Calculated properties

When HfNbSi2 (Pmmm) is calculated with PBE, the formation enthalpy is -0.40 eV/atom.
We ran EAM (force field) on Co₂NiCu (R3m) (+1.6% biaxial strain parallel to (10-10)) and found that its V/N is 11.5 Å3/atom.
When TiHfO₄ (F-43m) (at the lattice parameters of GeHfO₄) is calculated with HSE03, the calculated minimum direct energy gap is 5.904 eV.
We ran PBE on Mn2SSe (C222) (+2.25% shear strain between [001] and [100]) and found that its magnetic moment per atom is 0.00 μB per atom.
We ran RPBE on a free-standing 2D crystal of SnGeO₂ (remark: doubtful) and found that its ionisation energy is 5.48 eV.
We ran PBE on Ga₂Al₂GeO₈ (Cm) ([001] axis strained uniaxially by +1%) and found that its calculated E_gap is 2.92 eV.
We ran PBE on MoCrSb₄ (P2) (-3% biaxial strain parallel to (010)) and found that its calculated E_gap is 0.00 eV.
We ran PBE on NbW₃CrN₅ (P3m1) ((0001) plane strained biaxially by -1.5%, remaining dimensions unchanged) and found that its density of states N(E) averaged over approximately EF ± 0.2 eV is 0.558 states/eV per atom, its near-EF spin polarization is 18.05 %, its E_strain is 11.73 meV per atom and its average in-plane stress (tensile positive) is -12.56 GPa.